DFT results

formula; symmetry; case; method; remark; result
V2GaC; P63/mmc; -; SCAN+rVV10; -; density of states within about 0.4 eV of the Fermi level 0.560 states/eV per atom
monoclinic LiRuO3; C2/m, monoclinic; -; r2SCAN; -; density of states within about 0.4 eV of the Fermi level 0.435 states/eV per atom
hexagonal WAl5; P6_322, hexagonal; W-site Co (CoW), doped with 12.5% cobalt; r2SCAN; -; density of states within about 0.4 eV of the Fermi level 0.222 states/eV per atom
cubic Ba3Bi4O12; Im-3, cubic; -; optPBE-vdW; -; density of states within about 0.4 eV of the Fermi level 0.086 states/eV per atom
AuCu6Sn5; P-6m2; Mn substituting for Cu (site 1 of 3), 1 in 18; PBEsol; -; "density of states within about 0.4 eV of the Fermi level 0.402 states/eV per atom; spin polarisation near the Fermi level -7.11 %; net spin moment of the cell 3.011 μB; largest spin moment on one atom 2.834 μB"
TiTaNbMo6; P312; -; r²SCAN+rVV10; -; density of states within about 0.4 eV of the Fermi level 0.678 states/eV per atom
hexagonal V3Ag2SbS6; P-62m, hexagonal; neutral vanadium vacancy defect (Va_V), simulation box of 36 atoms; LDA; -; density of states within about 0.4 eV of the Fermi level 0.530 states/eV per atom
RuO2; Pa-3; N substituting for O, 1 in 32; r2SCAN; -; density of states within about 0.4 eV of the Fermi level 0.537 states/eV per atom
tetragonal Ti2Te; I4/mmm, tetragonal; -; r2SCAN; -; density of states within about 0.4 eV of the Fermi level 0.805 states/eV per atom
BaRu2O6; P-31m; -; LDA; doubtful: the average over energy may be far from the value at the Fermi level itself, and can even change the other way; density of states within about 0.4 eV of the Fermi level 0.585 states/eV per atom
orthorhombic TiIr2Al8; Immm, orthorhombic; Ir-site Ag (AgIr), substitution level 1/6; HSE06; -; density of states within about 0.4 eV of the Fermi level 0.187 states/eV per atom
orthorhombic Y6RuRh5; Cmmm, orthorhombic; -; r²SCAN+SOC; -; density of states within about 0.4 eV of the Fermi level 0.387 states/eV per atom